{"formula": "(0001)-oriented beta-Si₃N₄ with surface concentrations of 6.0 OH/nm2 and 6.0 NH/nm2", "case": "reaction O-H* + AlMe3 → O-AlMe2* + CH4 (first ligand exchange), slab area 1.50 nm² per cell", "xc": "HSE06-D3(BJ)//r2SCAN+rVV10", "remark": "r2SCAN+rVV10 missed its lab check on barriers", "transition-state energy above the adsorbed reactants [eV]": 0.66, "barrier height measured from the separated reactants [eV]": -0.53, "reverse energy barrier from the product state before desorption [eV]": 1.74}